DFT results

VCu₂RbS₄ (space group Ama2, #40); r²SCAN; mean Bader basin volume (Rb): 28.7 Å³; mean Bader basin volume (Cu): 13.4 Å³; mean Bader basin volume (V): 9.3 Å³; mean Bader basin volume (S): 29.7 Å³
Na3Sb(BO3)(PO4) (space group P21/m); r²SCAN; mean Bader basin volume (Na): 9.1 Å³; mean Bader basin volume (Sb): 18.9 Å³; mean Bader basin volume (B): 1.8 Å³; mean Bader basin volume (P): 2.9 Å³; mean Bader basin volume (O): 17.2 Å³
C₆H₄CrErNO₆ (space group P2₁2₁2₁, #19); r2SCAN+rVV10; electrons per atom (filled shells, N 2p): 3.6; band centre from the valence band top (filled shells, N 2p): -3.23 eV; electrons per atom (filled shells, H 1s): 0.7; band centre from the valence band top (filled shells, H 1s): -4.99 eV; electrons per atom (filled shells, Er 5d): 1.2; band centre from the valence band top (filled shells, Er 5d): -3.19 eV
Ta₂Mn₃O₈ (space group I4₁/a, #88); HSE; calculated least direct gap: 3.88 eV; calculated band gap with spin-orbit coupling: 3.82 eV
Ba₂SiSe₂S₂ (space group P2₁/m, #11); r2SCAN+rVV10; elastic constant (C46): -2.2 GPa
Ir₂RhSr₂ (space group Immm, #71); r²SCAN; net moment: 0.00 μB/atom
Ga₃IrBa (space group P1̄, #2); r²SCAN; mean Bader basin volume (Ba): 29.8 Å³; mean Bader basin volume (Ir): 28.2 Å³; mean Bader basin volume (Ga): 20.9 Å³
Fe(NH3)2PO4 (space group Pnma); r2SCAN+U; nearest neighbours (N–H): 1.02 Å; nearest neighbours (P–O): 1.54 Å; nearest neighbours (Fe–O): 1.98 Å
Cu₃CoSc₄ (space group P4/mmm, #123); r²SCAN; shear modulus: 47.0 GPa; Young's modulus: 121 GPa; Poisson ratio: 0.29; density: 5.36 g/cm³; hydrostatic bulk modulus: 96.5 GPa; universal anisotropy index: 0.07
shandite-type Pb₂Ni₃Se₂; r²SCAN; nearest neighbours (Ni–Se): 2.28 Å; nearest neighbours (Ni–Pb): 2.83 Å
CdK₄AsP (space group R3m, #160); HSE; calculated least direct gap: 1.48 eV; calculated band gap with spin-orbit coupling: 1.39 eV
W₃Sc₂Ge₄ (space group P2₁/c, #14); r²SCAN; electrons per atom (filled shells, Ge 4p): 3.0; band centre from the Fermi level (filled shells, Ge 4p): -4.18 eV
C₁₄H₁₂N₂O₅ (space group P1̄, #2); r2SCAN+rVV10; energy of formation: -0.27 eV/atom
Zn₂O₂F₄ (space group C2/m, #12); r2SCAN+rVV10; energy above hull: 71 meV/atom; cohesive energy: 3.49 eV/atom; density: 3.94 g/cm³
Pt₉YCa₂ (space group R3̄m, #166); r²SCAN; electrons per atom (filled shells, Y 4d): 1.8; band centre from the Fermi level (filled shells, Y 4d): -3.29 eV; electrons per atom (filled shells, Pt 5d): 9.1; band centre from the Fermi level (filled shells, Pt 5d): -3.42 eV
ZnCd₄Te₅ (space group R3m, #160); GW (G₀W₀@r2SCAN); calculated band gap: 1.78 eV; vs experiment: Cd0.8Zn0.2Te (alloy, F-43m): optical gap 1.57 eV (300 K, transmission cut-on energy, optical transmission)
KRbH₂Cl₄ (space group I422, #97); r²SCAN; field gradient Vzz (Cl): 12.4 ×10²¹ V/m²; field gradient's asymmetry (Cl): 0.09; quadrupole coupling size (Cl): 24.5 MHz; highest NQR line (Cl): 12.3 MHz
OsRuYb₂O₆ (space group C2/m, #12); r²SCAN; net moment: 0.40 μB/atom
Ti₅Cs₂O₁₁ (space group C2/m, #12); r²SCAN; shear modulus: 23.7 GPa; Young's modulus: 61.8 GPa; Poisson ratio: 0.30; density: 4.00 g/cm³; hydrostatic bulk modulus: 40.6 GPa; universal anisotropy index: 7.9
InRbSb (space group C2/m, #12); r2SCAN+rVV10; band centre from the valence band top (filled shells, Sb 5s): -9.08 eV; electrons per atom (filled shells, Sb 5p): 3.9; band centre from the valence band top (filled shells, Sb 5p): -2.23 eV
PtC₆N₄H₁₂Cl₂ (space group P1̄, #2); r2SCAN with spin–orbit coupling; valence spin splitting: 0.00 meV; valence spin splitting coefficient α: 0.00 eV Å; conduction spin splitting: 0.00 meV; conduction spin splitting coefficient α: 0.00 eV Å
C₁₅H₁₁Cl₂NO₂ (space group P1̄, #2); r2SCAN+rVV10; distance to the next valence band: 0.00 eV
CaBiO2Cl (space group P21/m); r2SCAN with spin–orbit coupling; valence spin splitting: 0.00 meV; valence spin splitting coefficient α: 0.00 eV Å; conduction spin splitting: 0.00 meV; conduction spin splitting coefficient α: 0.00 eV Å
C3H4N3ORbS3 (space group P-1); r2SCAN+rVV10; mean Bader basin volume (Rb): 27.3 Å³; mean Bader basin volume (C): 7.2 Å³; mean Bader basin volume (O): 19.6 Å³; mean Bader basin volume (N): 13.7 Å³; mean Bader basin volume (H): 2.5 Å³; mean Bader basin volume (S): 29.9 Å³